Computed values

Task: estimate the Boltzmann equation in the hybrid HSE06 result for maleevite (BaSi2B2O8).
Answer: κ_C/(κ_P + κ_C) at 300 K (phonon BTE, HSE06) 13.71 % and avg. phonon linewidth/frequency (300 K, BTE, HSE06) 1.29 %